DFT results

Within r²SCAN+rVV10, the reaction O-Sb(NMe2)2* + H2O + H2O → O-Sb(NMe2)(OH)* + HNMe2 + H2O (co-reactant's ligand exchange; following O-H* + Sb(NMe2)3 → O-Sb(NMe2)2* + HNMe2; the grafted Sb is bonded to one O of the surface) on silanol-terminated SiO2(101) in the α-cristobalite structure, α_OH = 4.9 OH/nm² (single silanols only) (slab model with a 1.63 nm² lateral cell) is found to have a Sb-O bond length of the newly formed bond in the product of 1.96 Å.